Calculated properties

B3LYP-D4/C-PCM run on the aqueous cleavage of the Si-O bond of Si(CH3)2F-OSiH3 (a cluster model of a low-k organosilicate) by F⁻, 3 further explicit waters, etchant at 1 mol/L, associative path (remark: this method missed its lab check) finished: rise in G at 25 °C evaluated between the same two points as the ωB97M-V barrier = 85.5 kJ mol⁻¹
rev-vdW-DF2 run on gaseous GaBC10H20O, the monomer of Ga2(C8H14BO)2(Me)4 (C8H14BO has SMILES [O-]B1C2CCCC1CCC2), from the crystal with space group Ibam, 2 formula units per primitive cell finished: dipole moment = 2.30 D
LAK on r2SCAN+rVV10 geometries run on 2H-WS2:N (P63/mmc, [N] = 7.7×10²⁰ cm⁻³, 2.08% of S sites), bulk layered material, ordered neutral dopants, lattice constants fixed at pristine r2SCAN+rVV10 values, SOC neglected (remark: not checked against measurements) finished: calculated undoped host band gap = 1.193 eV
ωB97M-V//r2SCAN+rVV10 run on amorphous HfO2 surface bearing 6.7 OH groups per nm², reaction O-H* + Hf(MeCp)2Me(OMe) → O-Hf(MeCp)2Me* + MeOH (Hf(MeCp)2Me(OMe) = methoxo(methyl)bis(methylcyclopentadienyl)hafnium) at a full inhibitor layer of trimethoxy(propyl)silane (bound by Si(nPr)(OMe)3 + H* → SiC5H13O2* + CH4O; 2.5 per nm²), less one molecule per cell,, surface cell area 1.19 nm² (remark: not checked against measurements; from a constrained structure, not a true saddle; one patch of a glass that a learned potential made; the products lie above the transition state) finished: ΔE‡ relative to the separated reactants = 0.31 eV, TS energy on the inhibited surface relative to that on the uninhibited surface, each at its best site = 1.06 eV
r2SCAN+rVV10//rev-vdW-DF2 run on AlF2I* on Al/Ni-terminated NiAl(110) (remark: the same calculation in rev-vdW-DF2 missed its lab check on binding energies; a bond is so stretched that an adsorbate may be little more than its pieces) finished: harmonic Gibbs free energy of adsorption at 10 Pa and 200 °C = -1.14 eV, harmonic Gibbs free energy of adsorption at 10 Pa and 300 °C = -0.88 eV, harmonic Gibbs free energy of adsorption at 10 Pa and 400 °C = -0.62 eV
scalar-relativistic MP2 run on isolated system of one neutral titanium atom and one neutral lanthanum atom, lowest-energy state found, with respect to the isolated atoms (remark: not checked against measurements; less sure, as one determinant describes the pair poorly) finished: energy relative to the separated atoms at R = 1.8 Å = 2.107 eV, energy relative to the separated atoms at R = 2 Å = -0.621 eV, energy relative to the separated atoms at R = 2.2 Å = -1.002 eV
DFT-PBEsol run on Ruddlesden-Popper Sr3Ti2O7 supercell (2 f.u.) in which Zr replaces 1 of the Ti atoms, stress-free, space group C2, the ideal Ruddlesden-Popper cell's axes a ≤ b, single domain at 0 K and fixed strain (remark: the same calculation in r2SCAN+rVV10 missed its lab check; a very soft mode makes the permittivity uncertain along one axis; functionals disagree over twofold along one direction; the cell is polar, so this may be a frozen ferroelectric's response; its symmetry isn't settled) finished: lower bound on the mean static permittivity = 200, lower bound on the static permittivity along a = 290, lower bound on the static permittivity along b = 290, static k value in the c direction = 28.2
ωB97M-V//ωB97X-D3(BJ) run on the gas-phase dissociation HfCl2(OMe)⁻ → HfCl(OMe)⁻ + Cl (remark: not checked against measurements) finished: D(0 K) = 5.31 eV
harmonic transition-state theory on optB88-vdW//rev-vdW-DF2 run on the reaction N2H4* → NH2NH* + H* on Mo(110) precovered with 2.7 CH2CHCH2 per nm², 1.12 nm² cell (remark: the same calculation in rev-vdW-DF2 missed its lab check on clean surfaces' barriers) finished: log10 of the forward rate coefficient in s⁻¹ at 200 °C = 9.0, log10 of the forward rate coefficient in s⁻¹ at 300 °C = 9.7, log10 of the forward rate coefficient in s⁻¹ at 400 °C = 10.3, 300 °C reverse rate constant per site at unit coverages, log10(k/s⁻¹) = -3.3
r2SCAN+rVV10 run on p-OSG (SiCOH) with 2 CH3 per 3 Si (cell composition Si27C18O45H54), reaction Si-CH3 + HCl → Si-Cl + CH4 of one molecule with one Si-CH3 bond, at one 1.84 Å bond picked for a low transition state, with the attacked Si bonded to O at 1.61, O at 1.63, O at 1.63 and C at 1.84 Å, and the leaving C to 3 H and 1 Si at angles of 111°, 111° and 112° to the bond (remark: the glass is a bond-switching model) finished: ZPE correction to the energy of the reactant complex (relative to the isolated molecule and pristine glass) = 0.05 eV, zero-point energy correction to the transition-state energy relative to the free gas and the empty glass = 0.06 eV, change in zero-point energy on reaction, from the free gas and the empty glass to the reacted glass and the free by-product = 0.08 eV
r2SCAN+rVV10 run on Cu2O(100) model of the Cu native oxide, with 5.6 bridging OH sites per nm², reaction OH* + BuSH → SBu* + H2O (BuSH = butanethiol), surface cell area 1.43 nm² finished: length of the new Cu-S bond in the product = 2.14 Å
HSE06 on r2SCAN geometries run on a-InGaZnO4 (cooling rate 3 K/ps), Zn atom (bonded to 4 O; 2.72 Å from the defect) at interstitial H (charge +1; as a hydroxyl; nearest metals In at 2.5 Å, In at 2.7 Å, In at 2.7 Å, Zn at 2.7 Å and Ga at 2.7 Å) (remark: such values missed their lab check; a learned potential made the glass; the sign means little, as η is near 1) finished: ⁶⁷Zn quadrupole coupling constant (C_Q) = -15.5 MHz
r2SCAN ΔSCF on HSE06 geometries run on SiO2-covered Si(111), Si atom (bonded to 4 O at 1.58 to 1.75 Å; 2.3 Å from the defect's centre; 2.5 Å into the amorphous SiO2 from the interface) at interstitial H (charge +1; 1.2 Å into the amorphous SiO2 from the interface) in a stack (remark: atoms' shifts narrowly missed their lab check; one small model of the interface; a lower structure may be missing; the frozen core made Si's shifts 12% too large in test molecules; includes this model's interface dipole) finished: binding-energy shift of the Si 2p photoemission line from its mean position in the defect-free Si interior = 4.97 eV
RPBE run on interstitial O at the metastable form of the coincidence interface of Si-terminated NiSi2(111) with N-terminated TiN(111), 1 solute per 0.88 nm², 7:12 surface unit cell match, twist angle 10.9°, TiN strain -2.8% and -2.8% (remark: not checked against measurements; an idealized interface, with no sites tried inside the TiN; the clean interface may be only metastable) finished: segregation energy at the most stable site, relative to an interstitial site in bulk NiSi2 (negative = favourable) = -1.39 eV
r2SCAN+rVV10 run on Ir(111) surface with a 1/4 ML (2×2) oxygen overlayer in fcc hollow sites, Ta atom (bonded to 5 Cl, and to O of the surface) of intact adsorbed TaCl5, surface concentration Γ = 0.98 nm⁻² (remark: at best metastable, as a reacted form is lower; a bond of the surface opens) finished: minimum Ta–Cl bond length = 2.27 Å, largest bond length d(Ta–Cl) = 2.66 Å, Ta(adsorbate)-O(surface) bond distance = 1.82 Å, height along the surface normal, measured from the adsorbate-free slab's topmost heavy atom = 2.4 Å
LAK on r2SCAN geometries run on amorphous In-Ga-Zn-O (In:Ga:Zn = 1:2:1), O atom (bonded to 2 In, 1 Ga and 1 Zn; 3.43 Å from the defect) at interstitial H (charge +1; as a hydroxyl; nearest metals Ga at 2.5 Å, Ga at 2.5 Å, In at 2.6 Å, Ga at 2.9 Å and Ga at 3.3 Å) (remark: such values missed their lab check; a learned potential made the glass) finished: NQCC C_Q for ¹⁷O = 2.60 MHz